{"formula": "gaseous SbCl2(OtBu)", "case": "name: (tert-butoxo)dichloroantimony", "xc": "CCSD(T)//ωB97X-D3(BJ)", "remark": "not checked against measurements", "vertical ionisation energy (VIE) [eV]": 10.28, "adiabatic electron affinity (EA_a) [eV]": 1.47, "anion vertical detachment energy [eV]": 3.13}
{"formula": "gaseous SbCl2(NiPr2)", "case": "name: dichloro(diisopropylamido)antimony", "xc": "B2GP-PLYP-D3(BJ)//ωB97X-D3(BJ)", "remark": "not checked against measurements", "vertical ionisation energy (VIE) [eV]": 8.27, "adiabatic electron affinity (EA_a) [eV]": 1.33, "anion vertical detachment energy [eV]": 3.02}
{"formula": "gaseous Ni(CO)3(PH3)", "case": "name: tricarbonyl(phosphine)nickel", "xc": "CCSD(T)//ωB97X-D3(BJ)", "remark": "not checked against measurements; a large triples correction", "vertical ionisation energy (VIE) [eV]": 8.35, "IE_ad [eV]": 8.01}
{"formula": "gaseous ZrCl3(OAc)", "case": "name: (acetato)trichlorozirconium", "xc": "CCSD(T)//ωB97X-D3(BJ)", "remark": "not checked against measurements", "vertical ionisation energy (VIE) [eV]": 11.40, "IE_ad [eV]": 10.44, "vertical first electron affinity [eV]": 0.76, "adiabatic electron affinity (EA_a) [eV]": 1.26, "anion vertical detachment energy [eV]": 1.79}
{"formula": "gaseous Hf(OMe)4(thf)", "case": "name: tetramethoxo(tetrahydrofuran)hafnium", "xc": "ωB97M-V//ωB97X-D3(BJ)", "remark": "not checked against measurements", "vertical ionisation energy (VIE) [eV]": 9.24, "IE_ad [eV]": 8.00}
{"formula": "gaseous Si(CH2SiMe3)F3", "case": "name: trifluoro(trimethylsilylmethyl)silane", "xc": "CCSD(T)//ωB97X-D3(BJ)", "remark": "not checked against measurements", "vertical ionisation energy (VIE) [eV]": 10.92, "IE_ad [eV]": 9.72}
{"formula": "gaseous AlMe2(CH2tBu)", "case": "name: dimethyl(neopentyl)aluminium", "xc": "CCSD(T)//ωB97X-D3(BJ)", "vertical ionisation energy (VIE) [eV]": 9.23, "IE_ad [eV]": 8.30}
{"formula": "gaseous Si(tBu)Cl3", "case": "name: (tert-butyl)trichlorosilane", "xc": "CCSD(T)//ωB97X-D3(BJ)", "remark": "not checked against measurements", "vertical ionisation energy (VIE) [eV]": 10.55, "IE_ad [eV]": 9.59, "anion vertical detachment energy [eV]": 2.22}
{"formula": "gaseous As(NH2)(OtBu)2", "case": "name: aminobis(tert-butoxy)arsine", "xc": "PBE0-D3(BJ)//ωB97X-D3(BJ)", "remark": "not checked against measurements", "vertical ionisation energy (VIE) [eV]": 8.47, "IE_ad [eV]": 7.94}
{"formula": "gaseous MgCpCl", "case": "name: chloro(cyclopentadienyl)magnesium", "xc": "B2GP-PLYP-D3(BJ)//ωB97X-D3(BJ)", "remark": "not checked against measurements", "vertical ionisation energy (VIE) [eV]": 9.30, "IE_ad [eV]": 8.85, "adiabatic electron affinity (EA_a) [eV]": 0.28, "anion vertical detachment energy [eV]": 1.13}
{"formula": "gaseous SiCl3(StBu)", "case": "name: (tert-butanethiolato)trichlorosilane", "xc": "CCSD(T)//ωB97X-D3(BJ)", "remark": "not checked against measurements", "vertical ionisation energy (VIE) [eV]": 9.50, "IE_ad [eV]": 9.07, "EA_ad (anion is a loosely bound fragment complex) [eV]": 1.06, "E(neutral) − E(anion) at the optimised anion geometry (weakly bound fragments) [eV]": 3.70}
{"formula": "gaseous CrOCl4", "case": "name: tetrachlorooxochromium", "xc": "ωB97M-V//ωB97X-D3(BJ)", "remark": "not checked against measurements; spin-contaminated", "vertical ionisation energy (VIE) [eV]": 10.85}
{"formula": "gaseous Ge(OH)(iPr-amd)", "case": "name: (N,N'-diisopropylacetamidinato)(hydroxo)germanium", "xc": "B2GP-PLYP-D3(BJ)//ωB97X-D3(BJ)", "remark": "not checked against measurements", "vertical ionisation energy (VIE) [eV]": 7.93, "IE_ad [eV]": 7.28}
{"formula": "gaseous SbH(NEtMe)2", "case": "name: bis(ethylmethylamido)hydridoantimony", "xc": "ωB97M-V//ωB97X-D3(BJ)", "remark": "not checked against measurements", "vertical ionisation energy (VIE) [eV]": 7.63, "IE_ad [eV]": 7.12}